Computed values

Q: What does r2SCAN give for Ta_{Nb} in NbSc₃O [R3̄m] (1 out of 7)?
A: The density of states within about 0.4 eV of the Fermi level is 1.054 states/eV per atom.

Q: What does SOGGA give for Cd substituting for Ni in Ni2In3 [P-3m1] (1 in 12)?
A: The density of states within about 0.4 eV of the Fermi level is 0.315 states/eV per atom.

Q: What does r2SCAN give for Y3CoNi2 [P4/mmm]?
A: The density of states within about 0.4 eV of the Fermi level is 0.583 states/eV per atom, the spin polarisation near the Fermi level is 2.02 % and the largest spin moment on one atom is 1.370 μB.

Q: What does r2SCAN give for HgRh₃PdLa [R3m]?
A: The density of states within about 0.4 eV of the Fermi level is 1.111 states/eV per atom and the energy of mixing from LaPd4Hg and LaRh4Hg in the F-43m structure is 29.06 meV/atom.

Q: What does r2SCAN give for Pb_{Sn} in Sn₄CuRu [Fmmm] (1 out of 16)?
A: The density of states within about 0.4 eV of the Fermi level is 0.373 states/eV per atom.

Task: estimate the HSE06 result for Cu_{Mn} in Al₂Au₄Mn [I4/mmm] (1 out of 4).
Answer: density of states within about 0.4 eV of the Fermi level 0.266 states/eV per atom, spin polarisation near the Fermi level 0.51 %, net spin moment of the cell 4.123 μB and largest spin moment on one atom 4.229 μB

Q: What does PBEsol give for W_{Ta} (site 1 of 3) in TaTiC₂ [P4mm] (1 out of 12)?
A: The density of states within about 0.4 eV of the Fermi level is 0.287 states/eV per atom.

Task: estimate the revTPSS result for Bi_{Sn} (next to 4 Ge) in SnSiGe₂ [P3m1] (with 25% bismuth).
Answer: density of states within about 0.4 eV of the Fermi level 0.218 states/eV per atom

Q: What does r2SCAN+D3(BJ) give for F_{O} (4-fold site) in Cu₂CaO₃ [Pmmn] (1 out of 24)?
A: The density of states within about 0.4 eV of the Fermi level is 0.296 states/eV per atom.

Task: estimate the LDA result for SnCuSb [P3m1].
Answer: density of states within about 0.4 eV of the Fermi level 0.407 states/eV per atom

Task: estimate the rev-vdW-DF2 result for Ba2SrIn [I-4].
Answer: density of states within about 0.4 eV of the Fermi level 1.265 states/eV per atom

Q: What does HISS give for a neutral Y vacancy in La2YSn [P4/mmm] (32-atom cell)?
A: The density of states within about 0.4 eV of the Fermi level is 0.971 states/eV per atom.

Task: estimate the r2SCAN+D3(BJ) result for neutral Hf_{Zr} (site 3 of 3) in Zr₆HfN₇ [C2/m] (28-atom host supercell).
Answer: density of states within about 0.4 eV of the Fermi level 0.301 states/eV per atom

Q: What does r2SCAN+rVV10 give for Ag substituting for Pt in PtNiAl2 [I-4m2] (1 in 9)?
A: The density of states within about 0.4 eV of the Fermi level is 0.232 states/eV per atom.

Q: What does r2SCAN+rVV10 give for Cd_{Al} (site 7 of 7) in Al₁₁Cu₅ [P4mm] (with 4.55% cadmium)?
A: The density of states within about 0.4 eV of the Fermi level is 0.327 states/eV per atom.

Q: What does PBEsol give for Si_{Mn} in Heusler GaMnCo₂ [Fm3̄m] (1 out of 8)?
A: The density of states within about 0.4 eV of the Fermi level is 0.653 states/eV per atom, the spin polarisation near the Fermi level is 57.39 %, the net spin moment of the cell is 29.59 μB and the largest spin moment on one atom is 2.739 μB.